First-principles data

When a 4H-SiC sample with 10^17.6 aluminum impurity atoms per cubic centimeter, grown at an anion share of 1 and a temperature of 1200 °C is calculated with VASP (PBEsol), the log10 of the holes per cm³ is 17.16 and the supersaturation is -0.940 eV.